Simulation summary

Crystal	Symmetry	Case	Theory	Ground-state q_Bader(C) [e]
alpha-quartz SiO2	P3221	C on Si's site next to interstitial O, charge 0, atom: C with 4 O at 1.38 to 1.41 Å, part of the defect	r2SCAN meta-GGA	2.28